Computed values

manganese monoselenide (space group P63/mmc, no. 194)
functional: HISS
remark: not the ground state
magnetic moment: 2.50 μB per atom

Ir2Rh (space group I41/amd), (001) surface, 11.4 Å film
functional: PET-MAD-S 1.6 (machine-learned potential)
surface energy σ: 2.77 J m-2

InCdTlBr6, (11-20) film, about 10 Å thick, with iodine in place of the outermost bromine
functional: DFT-LDA
ionization potential (IP): 6.57 eV

Pd6TiHf2Mg3 (space group Cmmm, no. 65)
functional: MACE-MPA-0 (machine-learned potential)
θD from the mean sound velocity: 232.0 K

MoPd3 (space group I4/mmm)
functional: r2SCAN+rVV10
average DOS within approximately ±0.2 eV of the Fermi level: 0.710 states/eV per atom
avg. Fermi velocity vF: 3.992 10⁵ m/s

AlAgPdPt (space group P4mm, no. 99), neutral Pd on the Ag site (PdAg), cell size N_atoms = 32
functional: r2SCAN meta-GGA
average DOS within approximately ±0.4 eV of the Fermi level: 0.274 states/eV per atom

(101) Rh4Sc4Y5 surface (space group I4/m, no. 87), slab thickness = 7.8 Å
functional: r2SCAN meta-GGA
surface energy σ: 1.06 J m-2

La2Sb (space group Pnma), (110) surface, 8.1 Å film
functional: DFT-LDA
remark: doubtful: it includes the strain energy of another functional's geometry
surface energy σ: 0.90 J m-2

NiVBaP2 (space group I-4m2, no. 119)
functional: r2SCAN meta-GGA
magnetic moment: 0.21 μB per atom

BiNbZr6 (space group Amm2, no. 38)
functional: vdW-DF3-opt2
ΔEf: -0.06 eV/atom

In5CuNi6 (space group P-6m2, no. 187), Zn replacing In (ZnIn) (site 2 of 4), 1 out of 15
functional: r2SCAN meta-GGA
lattice parameter a: 5.152 Å
unit cell dimension c: 8.439 Å
mean distance between the dopant and its 6 nearest neighbours: 2.544 Å
change in average atomic volume: -1.115 %

B4P3As (space group P3m1, no. 156)
functional: HSE06 hybrid DFT
cell volume per atom: 12.0 Å³ per atom